First-principles data

- BiInS₂ (P2₁/c): DFT-HSE06 E_f -0.3 eV/atom
- Zr₃CAs (Cmcm): DFT-r2SCAN E_f -1.1 eV/atom
- Sr₂Cr₂F₁₀·H₂O (Cmce): r²SCAN+U E_f -3.2 eV/atom
- Zr₃GeN₂ (P6₃/mmc): DFT-r2SCAN E_f -1.5 eV/atom
- Bi₁₅AuGe₁₆Te₄₈ (C2): r²SCAN+rVV10 E_f -0.2 eV/atom
- Sc₃SiSe₂ (C2/c): DFT-r2SCAN E_f -1.5 eV/atom
- Cd₄BeTe₅ (R3m): r²SCAN+rVV10 E_f -0.4 eV/atom
- MnZr₇(P₂O₇)₈ (P-1): PBE0 E_f -2.7 eV/atom